PtSeTe (C2/m) was studied in PBEsol, where its N(E) within ~0.2 eV of EF equals 0.389 states/eV per atom.